* zincite (zinc oxide), pair made of a vacant Zn site and a Si atom occupying a Zn lattice site, charge +1, spin 1/2, about C1 symmetry, nucleus: Zn with 4 O at 1.97 to 1.98 Å, 3.56 Å from the atom with the most spin: PBEsol on HSE06 geometries (remark: the sign means little, as η is near 1) quadrupole coupling eQVzz/h of ⁶⁷Zn -0.61 MHz